DFT results

1. H-doped Σ3 (112)[1-10] symmetric tilt grain boundary in bcc Mo, one solute atom per 0.73 nm²: r2SCAN (remark: this method missed its lab check) segregation energy from an interstitial site in bulk Mo (negative if bound) (most stable site) -0.56 eV
2. H segregant at the N-terminated Mo(110)/WC-type TaN(0001) coincidence interface, one solute atom per 1.05 nm², matched at 15:14 surface cells, rotated by 0.4°, TaN strained by 1.4% and -0.7%: r2SCAN (remark: not checked against measurements; an idealized interface, with no sites tried inside the TaN) segregation energy from an interstitial site in bulk Mo (negative if bound) (most stable site) -0.83 eV
3. H at the coincidence interface of Mo(110) with Ti-terminated TiN(111), one solute atom per 0.98 nm², matched at 14:13 surface cells, rotated by 0.8°, TiN strained by 0.2% and -2.7%: PBEsol (remark: not checked against measurements; an idealized interface, with no sites tried inside the TiN) segregation energy from an interstitial site in bulk Mo (negative if bound) (most stable site) -1.05 eV
4. O at the coincidence interface of Mo(110) with O-terminated α-quartz SiO2(0001), one solute atom per 1.19 nm², matched at 17:6 surface cells, rotated by 4.7°, SiO2 strained by -0.9% and -4.3%: PBEsol (remark: not checked against measurements; an idealized interface, with no sites tried inside the SiO2; the partner has distorted) segregation energy from an interstitial site in bulk Mo (negative if bound) (most stable site) -3.42 eV
5. O at the Mo/β-Si3N4 coincidence phase boundary, (110) plane of Mo against (0001) plane of β-Si3N4, one solute atom per 1.05 nm², matched at 15:2 surface cells, rotated by 19.5°, Si3N4 strained by 3.6% and 1.5%: r2SCAN (remark: not checked against measurements; an idealized interface, with no sites tried inside the Si3N4) segregation energy from an interstitial site in bulk Mo (negative if bound) (most stable site) -3.07 eV
6. N at the coincidence-site interface formed by joining Mo(110) to Ru(0001), most stable interstitial site, one solute atom per 1.05 nm², matched at 15:16 surface cells, rotated by 24.7°, Ru strained by 3% and 0.9%: r2SCAN (remark: not checked against measurements; an idealized interface, with no sites tried inside the Ru) segregation energy from an interstitial site in bulk Mo (negative if bound) -0.88 eV
7. O at the coincidence interface of Mo(110) with N-terminated wurtzite AlN(000-1), substituting for Mo 1.8 Å from the interface plane, one solute atom per 0.84 nm², matched at 6:5 surface cells, rotated by 19.5°, AlN strained by 1.4% and -0.6%: r2SCAN (remark: not checked against measurements; an idealized interface, with no sites tried inside the AlN; a lower, rearranged form isn't counted; the solute relaxes over 1 Å off that site) segregation energy from an interstitial site in bulk Mo (negative if bound) -2.02 eV